Au3Bi5Na2 (Ibam)
functional: r²SCAN+rVV10
ρ: 9.75 g/cm3
cohesive energy Ec: 2.71 eV atom⁻¹
density of states at the Fermi level: 0.43 per eV per atom

HfZr3 (P6/mmm)
functional: DFT (r2SCAN)
shear modulus: 57 GPa
Young's modulus: 145 GPa

Ga3Ta (I4/mmm)
functional: DFT (LDA)
formation energy: -0.24 eV atom⁻¹

CuTe4V2 (Pm)
functional: DFT (r2SCAN)
shear modulus: 23 GPa
Young's modulus: 61 GPa

ScRhTe (F-43m)
functional: DFT (r2SCAN)
r2SCAN high-frequency relative permittivity: 14.94

As3Fe4Ge (Pm)
functional: DFT (r2SCAN)
E_form of the lowest-energy stoichiometric antisite pair: 0.01 eV

Al2PSb (P-4m2)
functional: DFT (r2SCAN)
shear modulus: 40 GPa
Young's modulus: 102 GPa

Au3Ca3In (Pnma)
functional: r²SCAN+rVV10
formation energy: -0.79 eV atom⁻¹

Ag2S3SeSnZn (Cm)
functional: r²SCAN+rVV10
ρ: 5.12 g/cm3
energy above the convex hull of competing phases: 39 meV atom⁻¹
cohesive energy Ec: 3.37 eV atom⁻¹

BCNd2 (C2/m)
functional: vdW-DF3-opt2
remark: 4f moments left out
net magnetization: 0.00 μB/atom

double perovskite Ba2O6SbSc
functional: a fit to the RPA's screening (on r²SCAN's bands)
inverse screening length μ: 1.45 Å⁻¹

Pd2Si2Sr (112) surface (I4/mmm)
functional: DFT (r2SCAN)
vacuum work function: 3.67 eV